Q: What does LDA give for the (101) facet of tetragonal Ag₄Al [#87] (10.2 Å thick film)?
A: The work function is 4.6 eV.

Q: What does PBEsol give for a thin film exposing the (0001) face of Ti₆Al₂O (slab thickness of about 9 Å, indexed in the ordered cell, Ti atoms nearest the surface replaced with Sn)?
A: The work function is 4.2 eV.

Task: estimate the optB88-vdW result for the (010) surface of WMo [Cmme] (4.5 Å film).
Answer: work function 4.4 eV

Q: What does HSE06 give for the (101) facet of tetragonal Zr₄CoAg [#124] (8.3 Å thick film) (remark: doubtful: the k-mesh, or the interpolation on it, may be too coarse)?
A: The work function is 3.4 eV.

Task: estimate the HSE06 result for the (101) facet of tetragonal Pt₃Ga [#140] (4.5 Å thick film) (remark: doubtful: the cells may differ in a second way, such as a distortion that only some of them made, so their differences needn't come from the stated change).
Answer: work function 5.4 eV

Q: What does r²SCAN+SOC give for the (010) surface of Sr2PdAuIn4 [Amm2] (6.8 Å film)?
A: The work function is 3.4 eV.

Q: What does HISS give for a thin film exposing the (110) face of Zr₂PdAl (~11 Å thick, outermost Al replaced by Ga)?
A: The work function is 3.9 eV.

Task: estimate the HSE06 result for the (100) facet of tetragonal Rh₂CoSb (7.9 Å thick film).
Answer: work function 4.5 eV